Computed values

Q: What does r2SCAN shifted to the HSE06 gap give for Cu2DyErO2Se2 (space group P4mm) (remark: 4f levels left out)?
A: The calculated offset of the absorption onset above the band gap is 0.05 eV, the energy at which direct absorption first reaches 10 per micrometre is 3.53 eV, the absorption coefficient at 589 nm from direct transitions is 0.00 per μm and the ideal solar cell efficiency for a 0.5 μm thick absorber with direct absorption only is 13.3 %.